Computed values

Within r2SCAN ΔSCF on r2SCAN+rVV10 geometries, a C atom (in a molecule with no bond to the surface; bonded to 2 H, N and C; one of 2 alike) of intact adsorbed trimethyl(pyrrolidino)silane on α-cristobalite SiO2(101) surface with 4.9 single silanol groups per nm² (surface concentration Γ = 0.61 nm⁻²) (remark: not checked against measurements) is found to have a core-level C 1s binding-energy shift (relative to C bonded to 2 H, N and C in gaseous SiMe3(NC4H8)) of 0.20 eV, an initial-state part of the C 1s shift (relative to C bonded to 2 H, N and C in gaseous SiMe3(NC4H8)) of 0.87 eV and a final-state (screening) part of the C 1s shift (relative to C bonded to 2 H, N and C in gaseous SiMe3(NC4H8)) of -0.67 eV. A C atom (bonded to 3 H and Al, and to Ir of the surface) of intact adsorbed AlMe2Cl on clean Ir(111) surface (surface concentration Γ = 0.98 nm⁻²) was studied in RPBE ΔSCF on r2SCAN+rVV10 geometries (remark: not checked against measurements; partly dissociated, with a bond stretched by over 18%), where its C 1s core-level shift with respect to C bound to 3 H and Al in gaseous dimethylaluminum chloride, after addition of the adsorbate-free surface work function equals -0.89 eV. Within PBEsol ΔSCF on r2SCAN+rVV10 geometries, a C atom (bonded to H and 2 C; one of 2 alike) of intact adsorbed thiophene on hydroxylated (-111) surface of monoclinic HfO2 with 2.3 terminal and 2.3 bridging OH groups per nm² (surface concentration Γ = 0.76 nm⁻²) (remark: not checked against measurements) is found to have a core-level C 1s binding-energy shift (relative to C bonded to H and 2 C in gaseous thiophene) of -0.57 eV. A C atom (bonded to H and 2 O, and to Si of the surface) of intact adsorbed HCOOH on clean (100) surface of silicon with p(2×2) ordering of buckled dimers (surface concentration Γ = 0.85 nm⁻²) was studied in r2SCAN ΔSCF on r2SCAN+rVV10 geometries (remark: not checked against measurements; at best metastable, as a reacted form is lower), where its C 1s XPS peak shift on the binding-energy scale (zero at C bonded to H and 2 O in gas-phase HCOOH) equals -4.28 eV, its initial-state part of the C 1s shift (relative to C bonded to H and 2 O in gaseous HCOOH) equals -0.66 eV and its final-state (screening) part of the C 1s shift (relative to C bonded to H and 2 O in gaseous HCOOH) equals -3.62 eV. A C atom (in C8H13Pt; bonded to 3 C and Pt) of the adsorbed product of the step Pt(MeCp)Me3 → Pt(MeCp)Me2* + Me* on Ru(0001) with a quarter monolayer of atomic oxygen adsorbed at hcp hollows in a (2×2) arrangement (surface concentration Γ = 0.99 nm⁻²) was studied in RPBE ΔSCF on r2SCAN+rVV10 geometries (remark: not checked against measurements; the product may have lower forms), where its core-level C 1s binding-energy shift (relative to C bonded to 3 C and Pt in gaseous Pt(MeCp)Me3, after adding the adsorbate-free surface's work function) equals -0.63 eV. A C atom (in C8H11O2Si; bonded to 3 H and O; one of 2 alike) of the adsorbed product of the step O-H* + SiPh(OMe)3 → O-SiPh(OMe)2* + MeOH on hydroxyl-covered (0001) face of alpha-Al2O3 bearing 15.3 bridged OH groups per square nanometre (surface concentration Γ = 0.73 nm⁻²) was studied in PBEsol ΔSCF on r2SCAN+rVV10 geometries (remark: not checked against measurements; the product may have lower forms), where its core-level C 1s binding-energy shift (relative to C bonded to 3 H and O in gaseous SiPh(OMe)3) equals -1.01 eV. Within RPBE ΔSCF on r2SCAN+rVV10 geometries, a C atom (bonded to H, 2 C and Co; one of 5 alike) of intact adsorbed CoCp(CO)2 on pristine RuAl (110) facet (surface concentration Γ = 1.00 nm⁻²) (remark: not checked against measurements) is found to have a core-level C 1s binding-energy shift (relative to C bonded to H, 2 C and Co in gaseous CoCp(CO)2, after adding the adsorbate-free surface's work function) of -1.63 eV. Within HSE06 ΔSCF on r2SCAN+rVV10 geometries, a C atom (in C6H23HfN6Ti; bonded to 3 H and N; one of 6 alike) of the adsorbed product of the step Hf-N-H* + Ti(NMe2)4 → Hf-N-Ti(NMe2)3* + HNMe2 (earlier: HfCl4 binds at N-H and loses Cl as HCl, then NH3 replaces the grafted group's Cl with NH2, releasing HCl (three times)) on β-Si3N4(0001) surface with 6.0 NH2 and 6.0 NH groups per nm² (surface concentration Γ = 0.67 nm⁻²) (remark: not checked against measurements; the product may have lower forms) is found to have a ΔEB(C 1s) relative to C bound to 3 H and N in TDMAT vapor of -1.91 eV. Within RPBE ΔSCF on r2SCAN+rVV10 geometries, a C atom (bonded to H and 2 C, and to 3 Mo of the surface) of intact adsorbed CoCp2 on bare Mo(110) (coverage 0.89 per nm²) (remark: not checked against measurements; partly dissociated, with a bond stretched by over 18%) is found to have a ΔEB(C 1s) relative to C bound to 4 H in CH4(g), with the adsorbate-free work function φ added to the Fermi-referenced EB of -1.96 eV. A C atom (bonded to 3 H and Si; one of 3 alike) of intact adsorbed SiMe3Cl on bare TiN(100) (coverage 0.86 per nm²) was studied in RPBE ΔSCF on r2SCAN+rVV10 geometries (remark: not checked against measurements; at best metastable, as a reacted form is lower; the hole is probably overscreened in this small cell), where its C 1s core-level shift relative to C bonded to 3 H and Si in gas-phase SiMe3Cl (adsorbate-free surface's work function added) equals -1.74 eV. A C atom (bonded to 3 H and C; one of 3 alike) of intact adsorbed dicobalt hexacarbonyl tert-butylacetylene on bare amorphous InGaZnO4 (coverage 0.86 per nm²) was studied in PBEsol ΔSCF on r2SCAN+rVV10 geometries (remark: not checked against measurements; one small patch, and a learned potential made the glass), where its core-level C 1s binding-energy shift (relative to C bonded to 3 H and C in gaseous CCTBA) equals -0.20 eV. Within r2SCAN ΔSCF on HSE06 geometries, a C atom (bonded to 1 C at 1.52 Å and 3 Si at 1.95 to 2.01 Å; 1.5 Å from the defect's centre; 1.3 Å into the 4H-SiC from the interface at the Si face (0001) of 4H-SiC) at a C dangling bond (backed by three C, a C on a Si site of the top layer) (charge +1; 1.2 Å into the 4H-SiC from the interface at the Si face (0001) of 4H-SiC) in a stack of SiO2 on the {0001} faces of 4H-SiC (structural model 4) (remark: atoms' shifts narrowly missed their lab check; one small model of the interface) is found to have a C 1s core-level shift relative to the mean binding energy inside defect-free 4H-SiC of 1.71 eV. Within HSE06 ΔSCF on r2SCAN geometries, the oxygen–oxygen complex (O_C–O_C) in C [Fd-3m] (charge -2, atom: C with 1 O at 1.36 Å and 3 C at 1.51 to 1.58 Å, 1.4 Å from the defect) (remark: such values missed their lab check) is found to have a ΔBE(C 1s) vs. defect-free bulk of -0.21 eV. Within r2SCAN ΔSCF, C on O's site next to interstitial H in monoclinic ZrO2 [P21/c] (charge -1, on the O site with 4 Zr at 2.15 to 2.27 Å, atom: C with 1 H at 1.10 Å, 4 Zr at 2.19 to 2.26 Å and 5 O at 2.67 to 2.80 Å, part of the defect) (remark: such values missed their lab check; less sure, as charge may have moved towards the hole) is found to have a C 1s core-level shift with respect to the carbon interstitial in the +4 charge state of -10.94 eV and a final-state contribution to the C 1s core-level shift relative to interstitial C in charge state +4 of -1.35 eV.